Calculated properties

1. Σ = 5 (310) CSL boundary in Cu containing one loose-site vacancy per 2-fold cell: DFT (r2SCAN) grain boundary excess volume 0.593 Å, RA 0.253 fΩ m²